Calculated properties

When the reaction Ga(NMe2)2* + F* + HNMe2(g) → Ga(NMe2)3* + HF(g) at a top Ga atom (originally bonded to 3 N and 3 F) on GaN(0001) with F:Ga(top) = 3:4 (A = 1.40 nm² per surface cell) is calculated with rev-vdW-DF2//r2SCAN+rVV10 (remark: not checked against measurements; a state may be metastable; includes a rearrangement of the surface; the polar slab has an unscreened field), the reaction energy of the ligand's uptake is 1.86 eV.